DFT results

r2SCAN + transition-state theory with r2SCAN vibrations run on vacant Si site on the Si-terminated (101) facet of MoSi2 in the C11b structure, bulk-truncated surface, most stable termination (remark: this method missed its lab check on pure metals' adatoms; this ideal face wouldn't be stable in equilibrium; may not be converged with the cell's size) finished: log10 surface mass diffusivity δD [cm³/s], stoichiometric crystal, across [010], 100 °C = -50.8, log10 surface mass diffusivity δD [cm³/s], stoichiometric crystal, across [010], 300 °C = -36.0, log10 surface mass diffusivity δD [cm³/s], stoichiometric crystal, across [010], 400 °C = -31.8